DFT results

crystal  space group  system  theory  remark  result
Hg4SSeTe2  C2/m  -  vdW-DF2  -  atomic volume 29.4 Å^3/atom
Te  P3121  +5.4% shear strain between [11-20] and [1-100]  PBEsol+D3  -  total energy per atom referenced to zero strain 8.880 meV/atom; shearing stress (τ) 1.579 GPa
CaLa2PbO6  R-3  -  GGA-PBEsol  -  harmonic mean of the directional hole effective masses 1.261 m0; median energy of optical transitions 7.129 eV
CdMgSTe  I-4m2  at 6 GPa  GGA-PBEsol  -  density of electronic states g(E) within roughly 0.2 eV on either side of the Fermi level 0.102 states/eV per atom
Heusler TiRu2Al  Fm-3m  -  HISS  -  incompressibility 247 GPa
Sn3Ge3SeS3Te2  P1  P1-ordered, unlike-pair fraction 38%  r2SCAN meta-GGA  doubtful: it includes the strain energy of another functional's geometry  configurational energy (Cm ordering taken as zero) 0.693 meV/atom
FeCoNi4  P21/m  -  HSE06 hybrid DFT  doubtful: it includes the strain energy of another functional's geometry  enthalpy of formation -0.14 eV/atom
Ag7Zr6F31  R-3  +0.5% [11-20] uniaxial strain  evGW0@r2SCAN  -  computed E_g^dir 6.317 eV